{"compound": "2H-MoSe2", "system": "Pd at the Mo position", "method": "DD-RSH-CAM", "remark": "a charge may not be stable", "lowest stable net charge [e]": -2}
{"compound": "splitting of surface-bound SiCl4 into adsorbed SiCl3 and one chlorine adatom on the silicon-terminated (111) face of NiSi2 precovered with 15.6 nickel atoms per square nanometer", "system": "cell cross-section 1.15 nm^2", "method": "rev-vdW-DF2", "remark": "this method missed its lab check on clean surfaces' barriers; DFT didn't follow the whole path; it binds differently on the clean surface", "ΔΔE_TS (covered − clean, each vs. gas phase) [eV]": -0.78}
{"compound": "monoclinic HfO2", "space_group": "P21/c", "system": "Tc on Hf's site, charge +2, spin 1/2, about C1 symmetry, nucleus: Hf with 7 O at 2.02 to 2.27 Å, 3.32 Å from the atom with the most spin", "method": "DD-PBE0 on HSE06 geometries", "remark": "hardly checked against measurements for such a metal; the isotropic part lacks core polarization", "A_iso(¹⁷⁷Hf) [MHz]": 8.28, "axial part (A∥ − A_iso)/2 of the ¹⁷⁷Hf hyperfine tensor [MHz]": 0.74}
{"compound": "Al(CH3)2 on Al-terminated RuAl(100) with 16.7 O atoms per nm² preadsorbed", "system": "cell cross-section 1.07 nm^2", "method": "rev-vdW-DF2", "remark": "the surface itself rearranges; the layer rearranges into a lower form than its reference; an adsorbed state may be short-lived", "q_ads (Bader) [e]": 0.89, "adsorbate-induced work function change [eV]": 0.09, "ω_max of the adsorbate (harmonic) [1/cm]": 3009}